Formula & Symmetry & Method & Reflectance (450 nm) [%] & Reflectance (550 nm) [%] & Reflectance (633 nm) [%] & Reflectance (650 nm) [%] \\
\hline
La$_{3}$N$_{6}$V$_{2}$ & I4/mmm & r2SCAN & 37 & 34 & 36 & 36 \\
AlIr$_{4}$Ti$_{3}$ & Pmma & r2SCAN & 53 & 53 & 52 & 51 \\
Ag$_{2}$BaSn$_{2}$ & P4/nmm & r2SCAN & 43 & 39 & 54 & 57 \\
Au$_{3}$Ba$_{2}$Pd & Pmm2 & r2SCAN & 37 & 39 & 41 & 42 \\
AuCa$_{2}$ & C2/m & r2SCAN & 60 & 70 & 73 & 73 \\
Cu$_{2}$Hf$_{3}$In$_{3}$ & P-62m & r2SCAN & 52 & 52 & 57 & 57 \\
LiRh$_{2}$Si$_{2}$ & P4/mbm & r2SCAN & 48 & 45 & 42 & 43 \\
Ge$_{2}$HfNbSb$_{2}$ & P4mm & r2SCAN & 55 & 52 & 50 & 49 \\
YGeBi & Cmcm & r²SCAN+rVV10 & 53 & 52 & 57 & 58 \\
Ag$_{6}$Cu & C2/m & r2SCAN & 71 & 89 & 96 & 96 \\
ScNb2Mn3 & P4/mmm & r2SCAN & 42 & 49 & 52 & 52 \\
Nb12WAl3 & Pmmm & r2SCAN & 58 & 62 & 63 & 64 \\
B$_{6}$V$_{2}$Zr & P6/mmm & r2SCAN & 45 & 48 & 52 & 53 \\
As$_{4}$Mg$_{3}$Ni$_{4}$ & Immm & r2SCAN & 39 & 43 & 43 & 44 \\
AuC$_{2}$SY$_{4}$ & P-6m2 & r2SCAN & 48 & 46 & 40 & 39 \\
Al$_{5}$S$_{8}$ & F-43m & r2SCAN & 16 & 13 & 10 & 10 \\
AuNi$_{4}$Y & F-43m & r2SCAN & 57 & 65 & 66 & 66 \\
SiYZn$_{11}$ & C2/m & r2SCAN & 72 & 71 & 69 & 69 \\
Ba2Cu2AsP & P-6m2 & r2SCAN & 38 & 42 & 43 & 42 \\
Ti3Nb2Ge3 & P63/mcm & r2SCAN & 47 & 53 & 55 & 55 \\
LuPd$_{4}$Sc$_{2}$Si$_{4}$ & Immm & r2SCAN & 45 & 48 & 50 & 50 \\
Pd$_{5}$PtZn$_{6}$ & Immm & r2SCAN & 48 & 53 & 63 & 65 \\
CaCu$_{10}$Hf & Pmmm & r2SCAN & 53 & 61 & 67 & 68 \\
As$_{2}$Hf$_{3}$Sb$_{2}$Ti & P3m1 & r2SCAN & 46 & 46 & 46 & 46 \\
Ba3GaGe3 & Imm2 & r2SCAN & 44 & 41 & 37 & 37 \\
Au$_{4}$La$_{3}$Si$_{2}$ & C2/m & r2SCAN & 40 & 47 & 54 & 55 \\
Ti9ZnIn2 & P4/mmm & r2SCAN & 49 & 55 & 60 & 61 \\
MgS$_{2}$Sc & R-3m & r2SCAN & 14 & 10 & 16 & 20 \\
La4B4Br5 & C2/m & r²SCAN+rVV10 & 18 & 30 & 23 & 22 \\
InBi5 & Cmmm & r²SCAN+rVV10 & 74 & 76 & 79 & 79 \\
Co$_{2}$P & Pnma & r2SCAN & 49 & 51 & 52 & 52 \\
YbThGe2O7 & C2 & r2SCAN & 8 & 6 & 11 & 11 \\